Computed values

the aqueous oxidation of the Ge-Ge bond of GeH(GeH3)F-GeH3 (a cluster model of germanium) by H2O2, 3 further explicit waters, etchant at 1 mol/L, multistep oxidation by PBE0-D3(BJ)/SMD//B3LYP-D4 (remark: this method missed its lab check; ωB97M-V's barriers for Ge and SiGe are far above those from measured etch rates) => Gibbs energy barrier at 25 °C (largest rise from the reactants or any minimum reached first) 120.4 kJ/mol, log10 of the Eyring rate per bond in s⁻¹ (25 °C, 1 mol/L of etchant) -8.3
the gas-phase dissociation TaF⁺ → Ta⁺ + F by ωB97M-V//ωB97X-D3(BJ) (remark: not checked against measurements; includes a large, rough spin-orbit shift; an atom's spin-orbit lowering may be too small) => dissociation energy at 0 K 5.88 eV
pristine aluminum (111) substrate, O atom (bonded to H, and to 3 Al of the surface) of intact adsorbed OH, surface coverage 0.91 nm⁻² by r2SCAN on r2SCAN+rVV10 geometries => Bader charge of O (ground state) -1.68 e, Bader charge of O (with the core hole, counting its charge) -1.17 e, adsorbate's gain of Bader electrons with the core hole (which overstates the charge transfer) 0.38
a-SiO2 with an OH site density of 4.1 sites/nm², reaction O-H* + Hf(NMe2)4 → O-Hf(NMe2)3* + HNMe2 (Hf(NMe2)4 = tetrakis(dimethylamido)hafnium) at a full inhibitor layer of 1,3-diisopropylimidazol-2-ylidene (bound by IiPr + H* → C9H17N2*; 0.7 per nm²), 10 Pa gas pressure, 1.45 nm² cell by transition-state theory on optB88-vdW//r2SCAN+rVV10 (remark: not checked against measurements; from a constrained structure, not a true saddle; one patch of a glass that a learned potential made; the slab has a lower form; with estimated vibrations) => log10 of the net rate per site in s⁻¹, ignoring competing reactions (150 °C) 4.1, log10 of the net rate per site in s⁻¹, ignoring competing reactions (250 °C) 4.1, log10 of the net rate per site in s⁻¹, ignoring competing reactions (350 °C) 4.0
m-phase ZrO2 with P21/c symmetry, +1% biaxial strain relative to the polar phase's (111) plane, lowest-energy orientation for this phase by r2SCAN+rVV10 => effective coordination number of Zr 6.7, mean bond length of Zr 2.136 Å, effective coordination number of O 3.4, mean bond length of O 2.132 Å
wurtzite ZnO, complex formed by a F-on-O substitution and a S-on-O substitution, charge +1, atom: S with 4 Zn at 2.22 to 2.25 Å, part of the defect by HSE06 ΔSCF on r2SCAN geometries (remark: such values missed their lab check, which had only other elements) => core-level S 2p binding-energy shift (relative to S on O's site at charge 0) 0.52 eV
W(110) with 3.5 Br/nm² on the terrace, etch step *WBr2 + *Br → WBr3(g) (the W is an adatom, and takes Br from the terrace), surface unit cell of 1.13 nm² by r2SCAN+rVV10 (remark: the open-shell product is less sure) => zero-point correction to the reaction energy (to the separated products) -0.03 eV
c-In2O3, complex formed by an O monovacancy and interstitial H, lowest-energy structure taken separately for each charge by DD-r2SCAN (remark: the pair may not be bound; not checked against measurements) => relaxation volume (charge +3, Fermi level at the valence band top) 8.8 Å³, relaxation volume (charge +3, Fermi level at the conduction band bottom) 25.9 Å³, slope of the formation energy with tensile biaxial strain in the (001) plane (charge +3, Fermi level at the valence band top, minimum over orientations) -112 meV/%, slope of the formation energy with tensile biaxial strain in the (001) plane (charge +3, Fermi level at the valence band top, maximum over orientations) -80 meV/%, slope of the formation energy with tensile strain under uniaxial stress along [110] (charge +3, Fermi level at the valence band top, minimum over orientations) -59 meV/%, slope of the formation energy with tensile strain under uniaxial stress along [110] (charge +3, Fermi level at the valence band top, maximum over orientations) -15 meV/%
wurtzite GaN [P63mc], interstitial Fe, charge +3, spin 5/2, about C3v symmetry, nucleus: Ga with 4 N at 1.88 to 2.06 Å and 1 Fe at 2.54 Å, 2.54 Å from the atom with the most spin, mean of 3 alike by DD-PBE0 on HSE06 geometries (remark: the sign means little, as η is near 1) => quadrupole coupling eQVzz/h of ⁶⁹Ga -43.1 MHz
bond cleavage in MoNCl2* yielding MoNCl* and Cl* on the Mo/N-terminated (001) facet of β-phase Mo2N by r2SCAN+rVV10//rev-vdW-DF2 (remark: this method puts whole depositions too far uphill) => reaction energy (each species adsorbed separately) -0.24 eV
SiC (polytype 3C, space group F-43m, dopant Ge, C-site dopant occupancy 3.7%, concentration 1.8×10²¹ cm⁻³), periodically repeated neutral dopants, lattice constants fixed at the undoped r2SCAN values, no SOC by LAK on r2SCAN geometries (remark: not checked against measurements) => theoretical band gap of the undoped host 2.132 eV, theoretical gap between the doped cell's filled and empty bands (at the sampled k-points) 1.241 eV
bare rutile SnO2(110), Cl atom (in ClMoO2; bonded to Mo, and to Sn of the surface) of the adsorbed product of the step MoO2Cl2 → MoO2Cl* + Cl*, coverage 0.78 per nm² by r2SCAN ΔSCF on r2SCAN+rVV10 geometries (remark: not checked against measurements; the product may have lower forms) => core-level Cl 2p3/2 binding-energy shift (relative to Cl bonded to Mo in gaseous MoO2Cl2) -1.05 eV, initial-state part of the Cl 2p3/2 shift (relative to Cl bonded to Mo in gaseous MoO2Cl2) 0.40 eV, final-state (screening) part of the Cl 2p3/2 shift (relative to Cl bonded to Mo in gaseous MoO2Cl2) -1.45 eV
H_i in low-density a-InGaZnO4 (ρ = 4.75 g/cm³), independent structural model 1 with 168 atoms by DD-PBE0 + transition-state theory with r2SCAN prefactors (remark: a learned potential made the glass; the activation energy is too high, to judge by measurements) => log10 of the defect's diffusivity in cm²/s (at 100 °C, Fermi level at the conduction band minimum, with trapping at charge -1) -25.0, log10 of the defect's diffusivity in cm²/s (at 200 °C, Fermi level at the conduction band minimum, with trapping at charge -1) -19.8, log10 of the defect's diffusivity in cm²/s (at 300 °C, Fermi level at the conduction band minimum, with trapping at charge -1) -16.3, log10 of the defect's diffusivity in cm²/s (at 400 °C, Fermi level at the conduction band minimum, with trapping at charge -1) -13.9
bilayer of a-Al2O3 on top of a-In3GaZn2O8, O atom (bonded to 1 H at 1.01 Å, 1 Zn at 2.02 Å and 2 In at 2.12 to 2.41 Å; bonded to the added H; 6.6 Å into the amorphous In3GaZn2O8 from the interface) at Sn on In's site with added H (charge +2; 7.1 Å into the amorphous In3GaZn2O8 from the interface) in a stack by r2SCAN ΔSCF on HSE06 geometries (remark: atoms' shifts narrowly missed their lab check; one small model of the interface) => core-level O 1s binding-energy shift (relative to the same atom without the defect) 2.35 eV
BCl3 adsorbed on bare RuAl(110), coverage 1.00 per nm², intact by rev-vdW-DF2 (remark: at best metastable, as a reacted form is lower in r2SCAN+rVV10) => shortest bond from adsorbate Cl to surface Ru 2.56 Å
gas-phase reaction AlMeCl2(NHMe2) → AlMeCl2 + HNMe2 by PBE0-D3(BJ) => Al-N distance to the leaving ligand in the reactant 2.019 Å, total Wiberg-Mayer bond order to the leaving ligand 0.41, relaxed force constant of the bond that breaks 134 N/m, Bader charge on the leaving ligand in the reactant 0.03 e, electronic dissociation energy to unrelaxed fragments 200 kJ/mol
tetragonal (P42/nmc) ZrO2 with Y on 6.25% of the cation sites and Ta on 6.25% of the cation sites, clamped to the polar phase's (001) plane at 0% biaxial strain, in its own lowest orientation, one quasi-random Zr28Y2Ta2O64 cell by LDA (remark: the same calculation in r2SCAN+rVV10 missed its lab check) => mean static permittivity (at fixed strain) 50.5, static permittivity normal to the film (at fixed strain, with its fourfold axis in the film's plane) 70.6, lowest principal static permittivity (at fixed strain) 21.3, middle principal static permittivity (at fixed strain) 54.8, highest principal static permittivity (at fixed strain) 75.5
regular Al-O bond near the interface of Al2O3 on GaN(0001), 1.6 Å into the amorphous Al2O3 from interface 1, the Ga face, (0001), of GaN against Al2O3, total charge 0, reaction: among the atoms of Al-O + H2, a step that breaks Ga-O, O-Al and H-H and forms Ga-H and O-H by r2SCAN (remark: one path at one site in one model; a more direct path may be much lower; not checked against measurements) => forward barrier 0.87 eV, reverse barrier 0.37 eV
h-BN [P6_3/mmc], N-on-B antisite, at the measured lattice, charge 0, atom: N with 3 B at 1.44 Å, 3.0 Å from the defect by PBEsol ΔSCF on r2SCAN geometries (remark: such values missed their lab check) => core-level N 1s binding-energy shift (relative to the perfect crystal) -0.14 eV
single copper adatom on Ta(110) whose surface layer is a quarter Zn by RPBE (remark: not checked against measurements; the added element's arrangement is assumed) => hopping diffusion barrier in the easiest direction 0.410 eV, barrier for exchange with a surface atom 0.730 eV
single Mn adatom on free-standing graphene with a divacancy whose reconstruction gives three five-membered and three seven-membered rings by rev-vdW-DF2 on r2SCAN+rVV10 geometries (remark: the same calculation in r2SCAN+rVV10 missed its lab check; a lower path may be missing) => energy relative to the free atom (at the transition state for passing through) 1.04 eV, energy relative to an adatom on the pristine sheet (at the transition state for passing through) 1.24 eV
amorphous In-Ga-Zn oxide (In:Ga:Zn = 5:1:6), Zn atom (bonded to 4 O at 1.94 to 2.14 Å), defect-free, quenched sample 3 by r2SCAN with semicore states (remark: such values missed their lab check; a learned potential made the glass) => quadrupole coupling C_Q of ⁶⁷Zn -25.5 MHz
CH2NH2(ads) → CH2(ads) + NH2(ads) on γ-TiAl(110) with Al termination by rev-vdW-DF2 (remark: not checked against measurements) => reaction energy (each species adsorbed separately) -1.13 eV
gas-phase reaction TaF5(CO) → TaF5 + CO by a collision-limit estimate on PBE0-D3(BJ) (remark: not checked against measurements; at the collision or kT/h limit) => log10 of an upper bound on the high-pressure rate constant in s⁻¹ (200 °C) 13.0